Simulation summary

Compound; Space group; Case; Functional; Remark; Mean electron effective mass [m_e]
Ag1 Al3 Na2 O6; C2/m; -; PBE; -; 0.36
Cd4 S1 Te3; P-43m; -; PBE; -; 0.05
S3 Se1 Sn2; Cm; nanosheet, layer count 2; PBE+D3(BJ); doubtful; 0.38
Ge1 S3 Se3 Sn2; Cm; nanosheet, layer count 2; LDA; -; 0.32
SnHf2SiO8; Imm2; -; r²SCAN; -; 0.44
α-platinum dioxide; P-3m1; nanosheet, layer count 2; rev-vdW-DF2; -; 1.10
dilead molybdate; C2/m; -; PBE; doubtful; 1.14
3R-WS2; R3m; -; LDA; -; 0.56
Hf3SnZr4S16; C2/m; -; LDA; doubtful: the gap is so narrow that the bands may be inverted; 0.49
O4 Si1 Sn1; C2221; -; RPBE; -; 0.59
ZrNCl; R-3m; sheet, 2 layers; LDA; -; 0.58
In2GaAl2N5; Imm2; -; LDA; -; 0.17
Cd4Zn2SeSTe4; C2; -; r²SCAN; -; 0.10
PbSnI6; R3; -; optB88-vdW; -; 0.87
Mg1 O5 Zn4; Cm; -; PBE+D3(BJ); -; 0.19
Br6 Cs1 Rb1 Te1; F-43m; -; PBEsol; -; 0.47
magnesium telluride; F-43m; -; PBE+D3; -; 0.17
Al8 In1 N12 Sc1 Y2; Cm; -; TPSS; -; 0.35
As1 Ga6 P3 Sb2; Pm; -; r²SCAN; -; 0.08
Cs2 K1 O8 Sc1 V2; P3m1; -; PBE; -; 1.28
Cu2MnGeS4; Pmn21; -; PBE; doubtful: the gap is so narrow that the bands may be inverted; 1.40
Li2NbBiO6; R-3; -; PBEsol; -; 0.71
Sn3GeHfSiN8; Pm; -; GLLB-SC; -; 0.26
Ge1 Se1 Sn1 Te1; Pmc21; -; LDA; doubtful; 0.17
Cl4 Mo1 O4 W1; Pm; -; LDA; doubtful; 0.97
Ge2 Hf1 N4; Fd-3m; -; vdW-DF-C09; -; 0.66
3R-molybdenum disulfide; -; nanosheet, layer count 3; PBEsol; -; 0.76
MgSn3O4; Amm2; -; rVV10; -; 0.34
Ge2 Hf1 O8 Zr1; Cm; -; r²SCAN; -; 0.54
Ge1 O6 Ti2; C222; -; PBE; doubtful; 1.58
Mg1 Se2 Zn1; P3m1; -; PBE; -; 0.14
Sb4 Se3 Te3; C2/m; nanosheet, layer count 2; PBE+D3(BJ); -; 0.10